Simulation summary

formula & system & theory & remark & result \\
\hline
initially bare Rh(100), after adsorbing 10.5 I per nm² & 1.15 nm² cell & rev-vdW-DF2//r²SCAN+rVV10 & a rebuilt layer, which a real surface needn't reach; r2SCAN+rVV10 missed its lab check on level shifts; r2SCAN+rVV10's magnetism here may be an artefact & Φ 5.63 eV; work function shift with respect to the unmodified surface 0.25 eV \\
initially bare Au(100), after adsorbing 8.9 F per nm² & 1.34 nm² cell & rev-vdW-DF2//r²SCAN+rVV10 & a rebuilt layer, which a real surface needn't reach; r2SCAN+rVV10 missed its lab check on level shifts & Φ 6.82 eV; work function shift with respect to the unmodified surface 1.51 eV \\
initially bare Ru(10-10), after adsorbing 1.1 N per nm² & 0.92 nm² cell & RPBE//r²SCAN+rVV10 & r2SCAN+rVV10 missed its lab check on level shifts; r2SCAN+rVV10's magnetism here may be an artefact & Φ 4.71 eV; work function shift with respect to the unmodified surface 0.15 eV \\
I/RuAl(110) adlayer system with atomic I on the mixed Al/Ru termination & lateral cell area: 1.01 nm² & rev-vdW-DF2 & - & Φ at 6.9 adsorbates per nm² 4.65 eV; Bader net charge per adsorbed species (mean) at 6.9/nm² -0.32 e; Φ at 7.9 adsorbates per nm² 4.27 eV; Bader net charge per adsorbed species (mean) at 7.9/nm² -0.33 e; Φ at 8.9 adsorbates per nm² 4.58 eV; Bader net charge per adsorbed species (mean) at 8.9/nm² -0.32 e \\